Computed values

| Formula | Space group | System | Functional | Remark | Result |
|---|---|---|---|---|---|
| a 5-atom Mn cluster on monolayer WSe2 | - | lowest form found, unreacted with the surface | r2SCAN+rVV10 | this method missed its lab check | E$_b$ = [n E$_{adatom}$/slab − E$_{cluster}$/slab − (n − 1) E$_{slab}$]/n 1.02 eV; energy to remove one atom from the cluster as an isolated adatom 1.50 eV; E$_b$/n relative to isolated gas-phase atoms (positive = bound) 1.54 eV; E_3 + E_2 − E$_N$ (adsorbed clusters, N the total number of atoms) 1.92 eV |
| CH$_2$CC adsorbed on Ni-terminated δ-Ni$_2$Si(100) (axes b < a < c) | - | - | rev-vdW-DF2 | - | minimum adsorbate–surface C–Si distance 1.81 Å; minimum adsorbate–surface C–Ni distance 1.93 Å; max. C-C bond length (adsorbate) 1.40 Å; largest C-H bond length inside the adsorbate 1.10 Å |
| normal Si–Si bond close to the interface between a nitrided SiO$_2$ film and a (001)-oriented Si substrate | - | 1.2 Å into the Si from interface 1, total charge 0, reaction: Si-Si + H2O → Si-OH + H-Si | RPBE | one path at one site in one model; not checked against measurements | energy of the initial state with respect to the neutral site plus free H$_2$O 0.24 eV; E$_{TS}$ − E(site⁰) − E(H$_2$O, gas) 2.23 eV; E$_{FS}$ − E(site⁰) − E(H$_2$O, gas) 0.95 eV |
| SiGe (F-43m) with Al on 3.7% of the Ge sites (8.7×10²⁰ cm⁻³) | - | ordered alloy, periodic array of neutral dopants, at the undoped r2SCAN lattice, no spin-orbit coupling | LAK on r2SCAN geometries | the same calculation in HSE06 missed its lab check | optical effective mass m*$_{opt}$ (undoped host, rigid bands, same hole concentration) 0.342 m₀; rigid-band unscreened plasma energy of the pristine host at equal hole density 1.87 eV |
| amorphous MoO3 with 4.1 OH per nm² (a model of molybdenum's native oxide) | - | inhibitor layer of trimethoxy(propyl)silane (bound by Si(nPr)(OMe)3 → SiC5H13O2* + CH3O*), 1.46 nm² cell | optB88-vdW//r2SCAN+rVV10 | r2SCAN+rVV10 missed its lab check on layers' densities and losses; not fully relaxed; one patch of a glass that a learned potential made; the reference surface relaxed to a lower form | incremental reaction energy per molecule from 0.7 to 1.4 molecules per nm² -1.39 eV; incremental reaction energy per molecule from 1.4 to 2 molecules per nm² -0.55 eV |
| wz-GaN with a cation-site Sc concentration of 16.7% | - | (0001) film, +1% epitaxial strain, one Ga$_{40}$Sc$_8$N$_{48}$ SQS supercell | r2SCAN+rVV10 | - | crystal density 5.545 g/cm³; effective IR-active phonon frequency for E ⊥ c 535 cm⁻¹; effective polar phonon frequency along c 488 cm⁻¹ |
| gas-phase dissociative electron attachment e⁻ + BMe(NMe2)2 → BMe(NMe2)⁻ + NMe2 | - | - | r2SCAN-D4//ωB97X-D3(BJ) | not checked against measurements | thermodynamic threshold energy at 0 K 4.52 eV |
| amorphous indium-zinc oxide (1:2 In:Zn) | - | In atom (bonded to 6 O; 2.73 Å from the defect) at interstitial H (charge -1; as a hydroxyl; nearest metals Zn at 2.5 Å, Zn at 2.5 Å, Zn at 2.6 Å, Zn at 2.6 Å and In at 2.7 Å) | DFT (r2SCAN) | such values missed their lab check, which had only other elements; a learned potential made the glass; it may ionize in a larger cell; metals trap two of the electrons, and in HSE06 such forms are almost never as stable as charge +1; the sign means little, as η is near 1 | ¹¹⁵In nuclear quadrupole coupling constant (C_Q) -164 MHz; η (EFG) 0.96 |
| gas-phase dissociative electron attachment e⁻ + Cu(OH)(Me-amd) → Cu(Me-amd) + OH⁻ | - | Me-amd: N,N'-dimethylacetamidinato | r2SCAN-D4//ωB97X-D3(BJ) | not checked against measurements | thermodynamic threshold energy at 0 K 1.97 eV |
| SiMe3(NMe2) adsorbed on bare anatase TiO2(101) | - | coverage 0.86 per nm², intact | r2SCAN+rVV10 | not checked against measurements | adsorption energy (negative if bound) -1.25 eV |
| Ni vacancy on Ni/Si-terminated fluorite NiSi2(331) | - | unreconstructed surface, lowest-energy termination | RPBE | not checked against measurements; its lowest form is Si vacancy plus Si on Ni's site; which defect holds an off-stoichiometry is unsure; this ideal face wouldn't be stable in equilibrium | effective formation energy (stoichiometric bulk reference, 300 °C) 0.03 eV |
| hexagonal HfPtGa | P$\bar{6}$2c | r2SCAN-relaxed structure | LAK + Boltzmann transport with a constant mean free path | the same calculation in r2SCAN missed its lab check; so anisotropic that a polycrystal's value can lie far from the mean | n$_H$(295 K) from the magnitude of the mean Hall coefficient 1.42 ×10²² cm⁻³; μ$_{Hall}$/ℓ (T = 295 K, MFP ℓ in nm) 1.10 cm2/V·s |
| e + TiFCl$_3$ → F + TiCl$_3$+ + 2e (dissociative ionization, gas phase) | - | - | PBE0-D3(BJ)//ωB97X-D3(BJ) | not checked against measurements | thermodynamic threshold energy at 0 K 14.30 eV |
| Ta_4 cluster on TiN(111) with O at 100% of the next-layer N sites | - | most stable horizontal arrangement | r2SCAN+rVV10 | an idealized termination; the flat form isn't level | shortest Ta-Ta bond length in the cluster 2.46 Å; shortest adsorbate–O(surface) distance 1.95 Å; q$_B$(cluster) 3.24 e; Hirshfeld-partitioned net spin moment on the supported cluster 0.6 Bohr magnetons; cluster/support interaction energy with the isolated cluster kept at its adsorbed geometry (positive for attraction) 9.26 eV |
| the aqueous half-reaction [Cu(CHN4)(H2O)4]⁺ + e⁻ ⇌ [Cu(CHN4)(H2O)2] + 2 H2O | - | ligand, in any protonation state: tetrazolate | r2SCAN-D4/SMD//B3LYP-D4 with no outer waters and a literature proton hydration energy | the same calculation in ωB97M-V/SMD missed its lab check; the method's mean absolute error on like measurements is 0.26 V; a structure keeps a stray imaginary mode | standard redox potential (vs. SHE) 0.33 V |
| gas-phase dissociative ionization e⁻ + Fe(OH)(Me-amd) → Fe(Me-amd) + OH⁺ + 2 e⁻ | - | Me-amd: N,N'-dimethylacetamidinato | r2SCAN-D4//ωB97X-D3(BJ) | not checked against measurements; a ground state's spin is unsure | thermodynamic threshold energy at 0 K 17.65 eV |